Simulation summary

monoclinic Ag₃S₆ScY₂ in C2/m by r2SCAN meta-GGA => nearest neighbours (Ag–S) 2.41 Å, nearest neighbours (Sc–S) 2.59 Å, nearest neighbours (Y–S) 2.70 Å
La5Cu5O13 in P4/m by r2SCAN meta-GGA => nearest neighbours (Cu–O) 1.89 Å, nearest neighbours (La–O) 2.51 Å